Hf7ZrSi2C4 (Cm, no. 8) / DFT (LDA) (remark: doubtful: it includes the strain energy of another functional's geometry) / energy of mixing from Zr4SiC2 and Hf4SiC2 in the Cmcm structure 6.828 meV/atom
HfZr3SiC2 (Cmcm, no. 63) / r2SCAN+SOC (remark: doubtful: it includes the strain energy of another functional's geometry) / energy of mixing from Zr4SiC2 and Hf4SiC2 in the Cmcm structure 5.042 meV/atom